DFT results

AlSb (F-43m) with 6.25% of the Al atoms replaced by Be (1.1×10²¹ cm⁻³), periodic array of neutral dopants, at the undoped r2SCAN+rVV10 lattice, no spin-orbit coupling by TASK on r2SCAN geometries (remark: not checked against measurements) => energy of the conduction valley at L relative to the band edge (undoped host) 0.373 eV, change on doping in the energy of the conduction valley at L relative to the band edge -0.015 eV, energy of the conduction valley at Γ relative to the band edge (undoped host) 0.956 eV, change on doping in the energy of the conduction valley at Γ relative to the band edge -0.038 eV
ZnTe (F-43m) with 6.25% of the Te atoms replaced by Br (1.1×10²¹ cm⁻³), periodic array of neutral dopants, at the undoped r2SCAN+rVV10 lattice, no spin-orbit coupling by LAK on r2SCAN geometries (remark: not checked against measurements) => energy of the conduction valley at L relative to the band edge (undoped host) 0.256 eV, change on doping in the energy of the conduction valley at L relative to the band edge 0.212 eV
F-43m GaSb containing 5.5×10²⁰ cm⁻³ of Zn_Ga defects (3.12% of Ga sites), periodic array of neutral dopants, at the undoped r2SCAN+rVV10 lattice, no spin-orbit coupling by LAK on r2SCAN geometries (remark: not checked against measurements) => energy of the conduction valley at L relative to the band edge (undoped host) 0.126 eV, change on doping in the energy of the conduction valley at L relative to the band edge -0.013 eV, energy of the conduction valley at 0.81 of the way from Γ to X relative to the band edge (undoped host) 0.455 eV, change on doping in the energy of the conduction valley at 0.81 of the way from Γ to X relative to the band edge -0.015 eV
F-43m AlSb containing 5.4×10²⁰ cm⁻³ of Te_Sb defects (3.12% of Sb sites), periodic array of neutral dopants, at the undoped r2SCAN+rVV10 lattice, no spin-orbit coupling by r²SCAN (remark: not checked against measurements) => energy of the conduction valley at L relative to the band edge (undoped host) 0.229 eV, change on doping in the energy of the conduction valley at L relative to the band edge 0.004 eV, energy of the conduction valley at Γ relative to the band edge (undoped host) 0.626 eV, change on doping in the energy of the conduction valley at Γ relative to the band edge -0.024 eV
F-43m GaAs containing 6.9×10²⁰ cm⁻³ of Cl_As defects (3.12% of As sites), periodic array of neutral dopants, at the undoped r2SCAN lattice, site symmetry mm2, no spin-orbit coupling by LAK on r2SCAN geometries (remark: not checked against measurements) => energy of the conduction valley at L relative to the band edge (undoped host) 0.269 eV, change on doping in the energy of the conduction valley at L relative to the band edge -0.075 eV
SiGe (F-43m) with 6.25% of the Ge atoms replaced by Se (1.5×10²¹ cm⁻³), ordered alloy, periodic array of neutral dopants, at the undoped r2SCAN lattice, no spin-orbit coupling by TASK on r2SCAN geometries (remark: not checked against measurements; its carriers are neither clearly free nor bound) => energy of the conduction valley at L relative to the band edge (undoped host) 0.541 eV